bare Si0.5Ge0.5(100) with buckled dimers (p(2×2)), etch step CH3F(g) → CH3 (on 1 Ge) + F (on 1 Si) (CH3F breaking its C-F bond), A_cell = 1.22 nm² by rev-vdW-DF2//r²SCAN+rVV10 (remark: not checked against measurements; one random arrangement of the alloy) -> reaction barrier measured from the adsorbed initial state 0.25 eV, barrier height relative to the separated reactants -0.09 eV, backward barrier 2.65 eV, overall E_a (max. rise from any state to a later state) 0.25 eV
HfO2 (hafnium oxide) (space group Pca2_1, no. 29), F-N pair (F_O–N_O), charge -1, spin 1/2, on the O site with 3 Hf at a mean 2.10 Å and the O site with 4 Hf at a mean 2.18 Å, about C1 symmetry, nucleus: F with 3 Hf at 2.15 to 2.31 Å, part of the defect, 2.15 Å from the atom with the most spin by PBEsol on HSE06 geometries (remark: this charge is never the stable one; the electron may be partly the host's own; in a test radical the isotropic part was over 25% off the all-electron value) -> a_iso(¹⁹F) -2.21 MHz, anisotropic ¹⁹F hyperfine constant b (A∥ = a + 2b) 4.78 MHz
amorphous Ga-Zn oxide (Ga:Zn = 2:1), O atom (bonded to 2 Ga and 1 Zn; 3.96 Å from the defect) at an O vacancy with one H 2.0 Å away (charge -1; as H on metal; the missing O was bonded to 2 Ga and 2 Zn; the metals nearest to the vacant site are Ga at 1.5 Å, Zn at 1.6 Å, Ga at 2.0 Å, Zn at 2.7 Å and Zn at 2.8 Å) by r²SCAN (remark: not checked against measurements; a learned potential made the glass; metals trap two of the electrons; without the cell's charged background, about 0.2 eV higher per unit of positive charge; with the core hole its sign may differ) -> O 1s BE shift (initial state only) vs. mean O BE of the defect-free film -0.19 eV, ΔE_B(O 1s, initial state) with respect to the same site in the defect-free cell -0.07 eV
unpassivated hexagonal La2O3(0001), etch step *OH + *OH → *O + H2O(g) (H2O forming from OH and a neighbouring OH; once the site has reacted with 2 HBr), A_cell = 1.20 nm² by HSE06-D3(BJ)//r²SCAN+rVV10 (remark: not checked against measurements; the initial surface may have a lower form; the product is barely a minimum) -> energy of reaction to the adsorbed products, before desorption 1.11 eV